First-principles data

amorphous InZnO_x (In/Zn = 1/2), Zn atom (bonded to 4 O; 2.78 Å from the defect) at interstitial H (charge -1; as H on metal; nearest metals Zn at 1.8 Å, In at 2.0 Å, Zn at 2.8 Å, Zn at 3.0 Å and In at 3.0 Å) | LAK on r²SCAN geometries (remark: such values missed their lab check; a learned potential made the glass; usually not the lowest form at this charge) | C_Q(⁶⁷Zn): 15.9 MHz
reaction Si2H6* → 2 SiH3* on Si-terminated C54-TiSi2(111) precovered with 3.9 (Cp) per nm², 1.82 nm² cell | RPBE//rev-vdW-DF2 (remark: the layer has a lower arrangement that the search missed) | TS energy vs. gas-phase reactant: 2.05 eV
α-cristobalite SiO2(101) with 4.9 single silanols per nm², band of the antisymmetric deformation of CH3 bonded to Ga (4 modes per cell) at the reacting site after the step O-SiMe3* + GaMe3 → O-GaMe2* + SiMe4 (earlier: SiMe3(NMe2) binds at O-H and loses NMe2 as HNMe2), 1.6 nm² cell | DFT (PBEsol) (remark: not checked against measurements; the product may have lower forms; rough, from few k-points) | integrated IR absorption intensity per cell, summed over both in-plane polarisations: 12 km/mol
(110) surface of silicon with one H atop every top-layer Si atom, etch step (*Si)(*SiH)2SiI + I(g) → (*SiH)2SiI2 + *Si• (I• breaking the Si-Si back bond), 1.25 nm² cell | r²SCAN+rVV10 | zero-point correction to the activation barrier from the adsorbed state: -0.02 eV
bare bixbyite Y2O3(111), reaction Y* + CH3SH(g) → Y(SCH3)* + H* (on O) at a top Y atom (originally bonded to 5 O), 1.94 nm² cell | ωB97M-V//r²SCAN+rVV10 (remark: not checked against measurements; a state may be metastable) | ligand-uptake reaction energy: -2.10 eV
hexagonal La2O3 (P-3m1), Co on La's site, charge -1, spin 3/2, about C3v symmetry, nucleus: O with 5 La at 2.41 to 2.82 Å, 3.55 Å from the atom with the most spin, mean of 3 alike | DD-PBE0 on HSE06 geometries | isotropic ¹⁷O HFCC: -0.25 MHz | ¹⁷O dipolar hyperfine coupling T (A∥ = a$_{iso}$ + 2T): -0.34 MHz | ¹⁷O quadrupolar coupling constant C$_{Q}$: 1.43 MHz | spin density integrated over the atom's Voronoi cell: 0.002 electrons
amorphous In-Ga-Zn-O (In:Ga:Zn = 5:1:6), In atom (with a share of the trapped electrons; neighbours O at 2.12, 2.15 and 2.20 Å; nearest metal Zn at 2.60 Å; 1.27 Å from the defect) at an O vacancy (charge 0; the missing O was bonded to 1 In and 2 Zn; nearest metals In at 1.3 Å, Zn at 1.7 Å, Zn at 2.7 Å, Zn at 2.8 Å and Zn at 3.2 Å) | HSE06 ΔSCF on r²SCAN geometries (remark: not checked against measurements; a learned potential made the glass; includes a lasting rearrangement of the glass) | core-electron binding energy shift ΔCEBE of In 3d from the In mean in the defect-free film: -0.11 eV
monoclinic Al7 In1 N8 (Cm), Re incorporated on the In sublattice (Re$_{In}$), an ordered alloy | r²SCAN with HSE06 band edges | lower limit of the stable charge states: -1 e
wurtzite gallium nitride, Mn–In defect pair (Mn$_{Ga}$–In$_{Ga}$), charge +1, spin 3/2, about C1 symmetry, nucleus: Ga with 4 N at 1.93 to 1.97 Å, 3.21 Å from the atom with the most spin | DD-PBE0 on HSE06 geometries | C$_{Q}$(⁶⁹Ga): 11.8 MHz | spin density integrated over the atom's Voronoi cell: 0.013 electrons
surface reaction C5H4(C2H5)* → cyclo[C(CH$_{2}$CH$_{2}$)CHCHCHCH]* + H* on the (100) facet of Ir | optB88-vdW//rev-vdW-DF2 (remark: not checked against measurements) | surface reaction energy ΔE, each adsorbate in its own cell: -0.40 eV
gas-phase dissociative ionization e⁻ + LaCl2(OEt) → LaCl2⁺ + OEt + 2 e⁻ | CCSD(T)//ωB97X-D3(BJ) (remark: not checked against measurements; a structure keeps a stray imaginary mode) | 0 K thermochemical limit for the reaction: 11.02 eV
regular O atom (as a self-trapping site) near the interface of amorphous HfO2 on amorphous InGaZn4O7, 3.6 Å into the amorphous HfO2 from interface 2, at a site bonded to 3 Hf | HSE06 hybrid DFT (remark: one site in one model) | total spin moment in charge state 0: 0.00 Bohr magnetons
amorphous In-Ga-Zn-O (In:Ga:Zn = 1:3:2), In atom (bonded to 6 O; 3.16 Å from the defect) at interstitial H (charge -1; as H on metal; nearest metals Ga at 1.6 Å, Zn at 1.8 Å, Ga at 3.1 Å, In at 3.2 Å and Ga at 3.3 Å) | HSE06 on r²SCAN geometries (remark: such values missed their lab check, which had only other elements; a learned potential made the glass; usually not the lowest form at this charge) | ¹¹⁵In quadrupole coupling C_Q (eQV_zz/h): -372 MHz
3R-molybdenum disulfide (R3m), F incorporated on the S sublattice (F$_{S}$), on the 3a site with 3 Mo neighbours at a mean 2.40 Å | DD-RSH-CAM (remark: a charge may not be stable; this method missed its lab check) | (0/1−) defect level above the top of the valence band: 1.22 eV | (0/1−) defect level below the bottom of the conduction band: 0.10 eV
amorphous In-Zn oxide (In:Zn = 1:3), O atom (bonded to 3 In and 1 Zn; 2.75 Å from the defect) at interstitial H (charge +1; as a hydroxyl; nearest metals Zn at 2.2 Å, Zn at 2.5 Å, In at 2.7 Å, In at 2.8 Å and Zn at 2.8 Å) | r2SCAN meta-GGA (remark: not checked against measurements; a learned potential made the glass; without the cell's charged background, about 0.2 eV higher per unit of positive charge; with the core hole its sign may differ) | initial-state O 1s core-level binding energy shift relative to the O average in the defect-free film: 0.14 eV | O 1s BE shift (initial state only, same atom, defective minus pristine): 0.09 eV
monoclinic HfO2 (P21/c), interstitial W, net spin 0 μB at charge +4 and 1 μB at charge +3 | DD-r²SCAN (remark: the spin is unsure; a lower electronic state was found; an unsure charge correction; such barriers missed their lab check, and real ones can be far lower) | electron capture barrier E$_{b}$ (classical, CCD, initial charge state q = +4): 2.36 eV | ΔE$_{b}$ for e⁻ capture (Marcus), initial charge state +4: 1.95 eV